## Fe₆AlGaSi₄ (P6/mmm, hexagonal)
DFT-r2SCAN results
transverse speed of sound in a polycrystal: 4.262 km/s
elastic Debye temperature: 591.5 K

## In₂ZrC (P6₃/mmc, hexagonal)
DFT-r2SCAN results
volume: 18.8 Å³/atom

## Hf₈TiFe₁₁ (I4/m, tetragonal)
DFT-PBE results
net magnetic moment: 0.26 μB/atom

## CsCa₂BiO₅ (Immm, orthorhombic)
AM05 results
remark: doubtful
hole mass (harmonic mean over directions): 1.758 m_e

## Nb₃In (Pm-3n, cubic), (001) plane strained biaxially by +1%
SCAN results
density of states within about 0.2 eV of the Fermi level: 1.448 states/eV per atom

## Ni₄CoAl₅ (P4/mmm, tetragonal)
DFT-PBEsol results
bulk modulus: 177 GPa

## Rh₃Cu₂ (R-3m, rhombohedral)
DFT-r2SCAN results
formation energy: 0.04 eV/atom

## TiPdGe (F-43m)
SCAN results
mean electron effective mass: 1.19 m_e

## Nb₂V₂Si₃ (C2/m, monoclinic)
DFT-PBEsol results
elastic Debye temperature: 492.4 K

## MgAlGaHfO6 (R3)
DFT-HSE06 results
mean electron effective mass: 0.40 m_e

## In₄Al₃Sb₂As₅ (R3m, rhombohedral), (10-10) plane strained biaxially by -1.6%
DFT-r2SCAN results
volume: 27.3 Å³/atom

## Ti2PtNiSi2 (R3m)
DFT-PBEsol results
volume: 15.4 Å³/atom